Compound, Symmetry, Theory, Remark, Alloy formation enthalpy from the Pm-3m parent compounds UO3 and ReO3 [meV/atom]
U3ReO12 (uranium rhenium oxide), "Im-3m, #229", HISS, doubtful: it includes the strain energy of another functional's geometry, 106.2